Calculated properties

Task: estimate the optB88-vdW+U+SOC result for a Ce substitutional on Al (Ce_Al) in Al2O3 [Pbcn, No. 60] (substitution level 1/16).
Answer: net spin moment of the cell 0.972 μB, largest spin moment on one atom 0.955 μB and largest orbital moment on one atom, in size 0.423 μB

Q: What does PBEsol give for neutral Cu in an interstitial position (Cu_i) in Ba3SiO [Pnma, No. 62] (40-atom host supercell) (remark: doubtful)?
A: The net spin moment of the cell is 0.115 μB and the largest spin moment on one atom is 0.006 μB.

Task: estimate the PBEsol+U+D3(BJ)-ATM result for a neutral U vacancy in Ba2CaUO6 [P21/c] (40-atom cell).
Answer: net spin moment of the cell 6 μB and largest spin moment on one atom 0.936 μB

Task: estimate the r²SCAN result for an O substitutional on F (O_F) in Rb2ScAgF6 [I4/mmm, No. 139] (substitution level 1/18).
Answer: net spin moment of the cell 0.953 μB and largest spin moment on one atom 0.481 μB

Q: What does PBEsol give for P substituting for O (3-fold site) in CaMgAsO4F [C2/c] (4.17% P)?
A: The net spin moment of the cell is 1 μB and the largest spin moment on one atom is 0.377 μB.

Q: What does SOGGA give for a neutral vacancy on the Na sublattice (V_Na) in Na3Ca3AlSb4 [P63mc, No. 186] (44-atom host supercell) (remark: doubtful)?
A: The net spin moment of the cell is 0.458 μB and the largest spin moment on one atom is 0.016 μB.

Q: What does r²SCAN give for a Co substitutional on Ge (Co_Ge) in hexagonal GeSb4Te7 [P-3m1, No. 164] (substitution level 1/4) (remark: doubtful: the moment doesn't fit the electron count, so bands are partly filled on this k-mesh)?
A: The net spin moment of the cell is 2.778 μB and the largest spin moment on one atom is 2.003 μB.

Q: What does PBEsol give for a neutral vacancy on the P sublattice (V_P) (site 1 of 4) in InAl2P3 [R3, No. 146] (48-atom host supercell)?
A: The net spin moment of the cell is 1 μB and the largest spin moment on one atom is 0.072 μB.

Task: estimate the PBEsol result for a Lu substitutional on Zr (Lu_Zr) in MgZrF6 [Fm-3m, No. 225] (substitution level 1/4).
Answer: net spin moment of the cell 1 μB and largest spin moment on one atom 0.162 μB

Q: What does r²SCAN give for Te substituting for P in HfP2S6 [Fdd2] (1 in 8)?
A: The net spin moment of the cell is 1 μB and the largest spin moment on one atom is 0.183 μB.

Task: estimate the LDA result for a Cd substitutional on In (Cd_In) (site 2 of 3) in In2GaAlSb4 [P-4m2, No. 115] (substitution level 1/8) (remark: doubtful).
Answer: net spin moment of the cell 0.000 μB and largest spin moment on one atom 0.000 μB

Q: What does r2SCAN+D3(BJ) give for Cl substituting for O in K4IrO4 [C2/m] (1 in 16)?
A: The net spin moment of the cell is 11 μB and the largest spin moment on one atom is 1.355 μB.

Task: estimate the HSE06 result for As substituting for Se in CdZn3S3Se [Pmm2] (1 in 4) (remark: doubtful).
Answer: net spin moment of the cell 0.000 μB and largest spin moment on one atom 0.000 μB

Q: What does vdW-DF-C09 give for a neutral K vacancy in KMnF2Cl2 [C2/m] (24-atom cell) (remark: not the ground state)?
A: The net spin moment of the cell is 15 μB and the largest spin moment on one atom is 3.448 μB.

Q: What does r²SCAN give for neutral interstitial O (O_i) in LiMnO2 [Fddd, No. 70] (32-atom host supercell)?
A: The net spin moment of the cell is 0.000 μB and the largest spin moment on one atom is 3.368 μB.

Q: What does r2SCAN+rVV10 give for Ru4Ir5Co3 [P3m1, No. 156] (remark: doubtful)?
A: The net spin moment of the cell is 16.27 μB.

Q: What does r2SCAN+D3(BJ)-ATM give for a neutral Ca vacancy in CaHe2ZrF6 [Fm-3m] (40-atom cell)?
A: The net spin moment of the cell is 2 μB.

Task: estimate the r²SCAN result for a Co substitutional on Ge (Co_Ge) in orthorhombic CuGeO3 [Pmma, No. 51] (substitution level 1/6) (remark: not the ground state; doubtful: the moment doesn't fit the electron count, so bands are partly filled on this k-mesh).
Answer: net spin moment of the cell 9.272 μB and largest spin moment on one atom 2.860 μB

Task: estimate the optPBE-vdW result for an Au substitutional on Mg (Au_Mg) in MgZnS2 [P3m1, No. 156] (substitution level 1/9).
Answer: net spin moment of the cell 0.998 μB and largest spin moment on one atom 0.254 μB

Q: What does r²SCAN give for a neutral vacancy on the As sublattice (V_As) (site 1 of 6) in In2Al5As6Sb [Cm, No. 8] (42-atom host supercell) (remark: doubtful)?
A: The net spin moment of the cell is 1 μB.

Q: What does PBEsol+D3(BJ) give for Cu substituting for Sn (site 2 of 5) in Sn7ZnO8 [Amm2] (1 in 14)?
A: The net spin moment of the cell is 0.988 μB and the largest spin moment on one atom is 0.498 μB.

Task: estimate the LDA result for a neutral vacancy on the Rb sublattice (V_Rb) (site 1 of 2) in RbSbS2 [P-1, No. 2] (32-atom host supercell).
Answer: net spin moment of the cell 1.002 μB and largest spin moment on one atom 0.123 μB

Task: estimate the PBEsol result for a Hf substitutional on Nb (Hf_Nb) in t-LaNbO4 (substitution level 1/8).
Answer: net spin moment of the cell 0.990 μB and largest spin moment on one atom 0.096 μB

Task: estimate the r2SCAN+rVV10 result for a Ge substitutional on Bi (Ge_Bi) in BaSrBiSbO6 [R3, No. 146] (substitution level 1/4).
Answer: net spin moment of the cell 1 μB and largest spin moment on one atom 0.209 μB